Q: What does r²SCAN+rVV10 give for the ligand transfer O* + NbF5 → O-NbF4* + F*, which hands F to a top Mg atom (originally bonded to 5 O) on MgO(100) at zero adsorbate coverage (1.41 nm² cell)?
A: The d(F–Mg) of the new bond in the product is 1.98 Å and the d(Nb–O) of the new bond in the product is 1.95 Å.